formula  space group  case  theory  remark  result
monoclinic NbWPd2Si2  P21/m  (0 1 0) surface plane, 7.4 Å thick layer  DFT-r2SCAN  -  density of states within about 0.2 eV of the Fermi energy 0.644 states/eV per atom
La3Ni2Si3  Cmcm  -  DFT-r2SCAN  -  length of lattice vector a 4.133 angstrom; lattice parameter b 11.03 angstrom; lattice parameter c 15.40 angstrom; density 5.854 g/cm^3; mean nearest-neighbor separation 2.647 angstrom; shortest nearest-neighbor distance 2.396 angstrom
Mn3N2  R-3c  (0001) surface, 9.1 Å film  PBEsol+SOC  doubtful: the result may owe much to the strain of another method's geometry  E_vac − EF 5.1 eV
La2TeS2  Fddd  -  DFT-HSE06  -  average bond length from S to its 4 closest atoms 2.895 angstrom
Cu2CdGeS3Te  Cm  (010) surface, 4.0 Å film  HISS+SOC  -  ionization energy 6.5 eV
4Hc-TaSe2  -  Sn(Se) center (site 1 of 4), 1 in every 24 substituted  rev-vdW-DF2  doubtful: it includes the strain energy of another functional's geometry  ΔE_sub 2.3 eV
CaIn3  P63/mmc  neutral Ca-on-In antisite, 24-atom cell  DFT (LDA)  -  density of states within about 0.4 eV of the Fermi energy 0.534 states/eV per atom
Sr2PbO4-type Mn2GeO4  -  (0 1 0) surface plane, 13.9 Å thick layer  DFT-PBEsol  not the ground state  E_vac − EF 4.0 eV